| Compound | Symmetry | Case | Method | Result |
|---|---|---|---|---|
| HfLaN2 | R-3m | - | DFT-r2SCAN | density of states within about 0.2 eV of the Fermi level 0.263 states/eV per atom; mean Fermi velocity 7.166 10⁵ m/s; Drude plasma energy (mean over directions) 5.274 eV; Drude plasma energy (in the basal plane) 5.622 eV; Drude plasma energy (along c) 4.500 eV; resistivity times mean free path, ρλ (mean over directions) 13.77 10⁻¹⁶ Ω m² |
| Cs2Ag2HfSe3S | P1 | - | DFT-HSE06 | volume 32.3 Å³/atom |
| BiSrAsO6 | P312 | +2.4% biaxial (0001) strain at constant perpendicular cell length | DFT-r2SCAN | lowest optical phonon at the zone centre (negative if imaginary) 111.1 cm⁻¹ |
| Sr3Ti2SnO9 | P-3m1 | -1.2% uniaxial strain along [11-20] | evGW@r²SCAN | calculated band gap 5.40 eV |
| Mo4TiNb | Cmm2 | - | vdW-DF-cx | density of states within about 0.2 eV of the Fermi level 0.844 states/eV per atom |
| AgCdScSe3 | Cm | - | r²SCAN+D3(BJ)-ATM | calculated smallest direct gap 1.713 eV |
| Sn2Cu2Sr | C2/m | +1% strain applied along the [001] axis | DFT-HSE06 | density of states within about 0.2 eV of the Fermi level 0.306 states/eV per atom; energy relative to the unstrained cell 0.936 meV/atom; uniaxial stress, positive in tension 1.347 GPa |
| ZnCd4STe4 | R3m | (11-20) biaxial strain, ε = -1% | DFT-PBEsol | volume 30.6 Å³/atom |